Computed values

RuCoGa2(110) surface (Fm-3m), 4.1 Å thick film by r2SCAN+rVV10 => density of states N(E) averaged over approximately EF ± 0.2 eV 0.573 states/eV per atom, spin polarization near the Fermi level -31.00 %, highest spin moment of any atom 1.836 μB
TaFeGe(11-20) surface (P6_3mc), 8.1 Å thick film by r2SCAN => density of states N(E) averaged over approximately EF ± 0.2 eV 0.536 states/eV per atom, spin polarization near the Fermi level -11.35 %, highest spin moment of any atom 2.950 μB
TaMoN2(11-20) surface (P-3m1), 4.3 Å thick film by r2SCAN => density of states N(E) averaged over approximately EF ± 0.2 eV 0.638 states/eV per atom
TaCoTe2 (P2_1/c), 2D form, 1-layer slab by r2SCAN+D3(BJ) => density of states N(E) averaged over approximately EF ± 0.2 eV 0.427 states/eV per atom
Cs3Te2Se2 (P-1) by PBEsol => density of states N(E) averaged over approximately EF ± 0.2 eV 0.223 states/eV per atom
LaAg2Al2 (P4/nmm), (100) surface, 8.8 Å film by GAM => density of states N(E) averaged over approximately EF ± 0.2 eV 0.688 states/eV per atom
La3PdZn, thin (110)-oriented layer, with a thickness of about 10 Å, orientation given in the ordered crystal's own axes by PBEsol => density of states N(E) averaged over approximately EF ± 0.2 eV 1.024 states/eV per atom
Ca3Ag2 (P4/mbm), (100) surface, 4.0 Å film by HSE12s+SOC (remark: doubtful) => density of states N(E) averaged over approximately EF ± 0.2 eV 0.748 states/eV per atom
Co2Ni(001) surface (I4_1/amd), 5.2 Å thick film by r2SCAN => density of states N(E) averaged over approximately EF ± 0.2 eV 0.679 states/eV per atom, spin polarization near the Fermi level -65.89 %, highest spin moment of any atom 2.053 μB
Sc4InSnC2(11-20) surface (P-6m2), 5.0 Å thick film by r2SCAN+SOC (remark: doubtful) => density of states N(E) averaged over approximately EF ± 0.2 eV 0.244 states/eV per atom
Nb4SiBi2, (100) film, about 10 Å thick (on the ordered crystal's own axes) by PBEsol => density of states N(E) averaged over approximately EF ± 0.2 eV 0.768 states/eV per atom
Ti2MoGe2 (P4/mbm) by r2SCAN+SOC => density of states N(E) averaged over approximately EF ± 0.2 eV 0.354 states/eV per atom
MnAl (Pmma), (100) surface, 21.3 Å film by vdW-DF-cx => density of states N(E) averaged over approximately EF ± 0.2 eV 0.689 states/eV per atom, spin polarization near the Fermi level -33.84 %, highest spin moment of any atom 2.667 μB
Y6SiTe3S2(100) surface (C2/m), 10.0 Å thick film by r2SCAN+SOC => density of states N(E) averaged over approximately EF ± 0.2 eV 0.623 states/eV per atom
LaZnSi(11-20) surface (P-6m2), 16.7 Å thick film by PBEsol => density of states N(E) averaged over approximately EF ± 0.2 eV 0.885 states/eV per atom
Mg4IrCu (P4/mmm), (110) surface, 9.1 Å film by vdW-DF => density of states N(E) averaged over approximately EF ± 0.2 eV 0.473 states/eV per atom
Ca2MnBiO6 (C2/m) by r2SCAN+rVV10 (remark: not the ground state) => density of states N(E) averaged over approximately EF ± 0.2 eV 0.185 states/eV per atom, spin polarization near the Fermi level 5.84 %, highest spin moment of any atom 2.725 μB
Zr3Ga3Al, thin (100)-oriented layer, roughly 10 angstroms thick, using the ordered phase's crystallographic axes, outermost aluminum atoms replaced by cadmium by r2SCAN => density of states N(E) averaged over approximately EF ± 0.2 eV 0.577 states/eV per atom
Hf2Zn2Ga (Cmmm) by PBEsol => density of states N(E) averaged over approximately EF ± 0.2 eV 0.455 states/eV per atom, Voigt–Reuss–Hill shear modulus 71.70 GPa, Hill-averaged Young's modulus 180.5 GPa, Poisson's ratio (Voigt–Reuss–Hill average) 0.259, polycrystalline longitudinal elastic wave velocity vl 4.458 km s⁻¹, shear sound speed (polycrystalline) 2.543 km s⁻¹
rutile-type RuO2 by HSE06 => density of states N(E) averaged over approximately EF ± 0.2 eV 0.192 states/eV per atom
SrMg2Ag4(100) surface (I4/mmm), 10.7 Å thick film by r2SCAN (remark: doubtful) => density of states N(E) averaged over approximately EF ± 0.2 eV 0.422 states/eV per atom
Sc2NiIn2Sn4(100) surface (Cmmm), 4.2 Å thick film by r2SCAN => density of states N(E) averaged over approximately EF ± 0.2 eV 0.576 states/eV per atom
Nb8Ru (I4/mmm) by r2SCAN+SOC => density of states N(E) averaged over approximately EF ± 0.2 eV 0.912 states/eV per atom
MnFe3Co2(010) surface (Cmmm), 6.0 Å thick film by HSE06 => density of states N(E) averaged over approximately EF ± 0.2 eV 0.464 states/eV per atom, spin polarization near the Fermi level -46.95 %, highest spin moment of any atom 3.363 μB